[SevenNet-0 (machine-learned potential)] ZrTiSiGe [#25]: wavenumber of the lowest-lying optical phonon at the Brillouin zone centre (negative if imaginary) = 55.99 cm-1
[PBE] TiSiO4 [#65]: wavenumber of the lowest-lying optical phonon at the Brillouin zone centre (negative if imaginary) = 25.52 cm-1
[MACE-MPA-0 (machine-learned potential)] YSc2In2N5 [Cm]: wavenumber of the lowest-lying optical phonon at the Brillouin zone centre (negative if imaginary) = 105.1 cm-1
[SevenNet-l3i5 (machine-learned potential)] L10 AuAg [#123], biaxially strained by +0.5% in the (100) plane: wavenumber of the lowest-lying optical phonon at the Brillouin zone centre (negative if imaginary) = 89.96 cm-1
[SevenNet-l3i5+D3(BJ) (machine-learned potential)] Mg2In2O5 [C2/m]: wavenumber of the lowest-lying optical phonon at the Brillouin zone centre (negative if imaginary) = 76.07 cm-1
[PBEsol] NbIr3 [#221]: wavenumber of the lowest-lying optical phonon at the Brillouin zone centre (negative if imaginary) = 140.0 cm-1
[r²SCAN] rhombohedral KNbO3 [R3m], at 6 GPa: wavenumber of the lowest-lying optical phonon at the Brillouin zone centre (negative if imaginary) = 173.1 cm-1, ⟨ε∞⟩ = 5.144, static refractive index n(0) averaged over directions = 2.268, signed birefringence (nε − nω) = -0.064; vs expt.: KNbO3 (Amm2) at ambient pressure: electronic permittivity 4.69, refractive index 2.33 (at 633 nm); KNbO3 (orthorhombic, Amm2) at ambient pressure: size of the birefringence 0.1323 (single crystal, at 1064 nm)
[PET-OMat-S (machine-learned potential)] GeSiO4 [#65], biaxially strained by +0.75% in the (001) plane: wavenumber of the lowest-lying optical phonon at the Brillouin zone centre (negative if imaginary) = 147.2 cm-1
[PBEsol] orthorhombic MgSiN2: wavenumber of the lowest-lying optical phonon at the Brillouin zone centre (negative if imaginary) = 212.5 cm-1, ⟨ε∞⟩ = 4.415, static refractive index n(0) averaged over directions = 2.101
[LDA] cubic antiperovskite Na3OCl: wavenumber of the lowest-lying optical phonon at the Brillouin zone centre (negative if imaginary) = 81.59 cm-1, ⟨ε∞⟩ = 2.972, static refractive index n(0) averaged over directions = 1.724, signed birefringence (nε − nω) = 0.000
[MACE-MPA-0 (machine-learned potential)] Pb5S2Se3 [C2/m]: wavenumber of the lowest-lying optical phonon at the Brillouin zone centre (negative if imaginary) = 18.04 cm-1
[PBEsol] Al2AsSb [#115], biaxially strained by +3% in the (001) plane: wavenumber of the lowest-lying optical phonon at the Brillouin zone centre (negative if imaginary) = 77.55 cm-1
[SevenNet-l3i5 (machine-learned potential)] BiRuTi2O6 [#146]: wavenumber of the lowest-lying optical phonon at the Brillouin zone centre (negative if imaginary) = 57.70 cm-1
[PBE] zinc-blende AlP [F-43m], +1.6% biaxial strain in the (001) plane: wavenumber of the lowest-lying optical phonon at the Brillouin zone centre (negative if imaginary) = 416.8 cm-1
[Stillinger-Weber (force field)] HgCd2SeTe2 [Imm2]: wavenumber of the lowest-lying optical phonon at the Brillouin zone centre (negative if imaginary) = 54.88 cm-1
[r2SCAN+D3(BJ)] LaYAl2O6 [#155], uniaxially strained by +2.4% along [11-20] (remark: doubtful: the cells may differ in a second way, such as a distortion that only some of them made, so their differences needn't come from the stated change): wavenumber of the lowest-lying optical phonon at the Brillouin zone centre (negative if imaginary) = -78.88 cm-1, ⟨ε∞⟩ = 4.153
[PET-MAD-S 1.6 (machine-learned potential)] LiScN2F2 [#14]: wavenumber of the lowest-lying optical phonon at the Brillouin zone centre (negative if imaginary) = 75.37 cm-1
[r²SCAN] LaScAl2O6 [#121]: wavenumber of the lowest-lying optical phonon at the Brillouin zone centre (negative if imaginary) = -210.1 cm-1
[PET-OMat-S (machine-learned potential)] In2Ga4Sb3As3 [#156]: wavenumber of the lowest-lying optical phonon at the Brillouin zone centre (negative if imaginary) = 27.64 cm-1
[GFN1-xTB (tight binding)] BN [F-43m], +3% uniaxial strain along [111], other dimensions held: wavenumber of the lowest-lying optical phonon at the Brillouin zone centre (negative if imaginary) = 924.4 cm-1
[PBE] Ti2MnFe [#123], biaxially strained by +1.5% in the (001) plane: wavenumber of the lowest-lying optical phonon at the Brillouin zone centre (negative if imaginary) = 151.8 cm-1
[r2SCAN+D3(BJ)] wurtzite AlN [P63mc], on the lattice of GaN: wavenumber of the lowest-lying optical phonon at the Brillouin zone centre (negative if imaginary) = 246.2 cm-1, ⟨ε∞⟩ = 4.349, static refractive index n(0) averaged over directions = 2.085, signed birefringence (nε − nω) = 0.050; vs expt.: unstrained AlN (P63mc): electronic permittivity 4.6; unstrained AlN (wurtzite, P63mc): refractive index 2.1 (at 555 nm, 300 K)
[PBE] Al2AsP [R3m]: wavenumber of the lowest-lying optical phonon at the Brillouin zone centre (negative if imaginary) = 90.36 cm-1
[PET-OMAD-S (machine-learned potential)] B11 TiCu, at 8 GPa: wavenumber of the lowest-lying optical phonon at the Brillouin zone centre (negative if imaginary) = 194.0 cm-1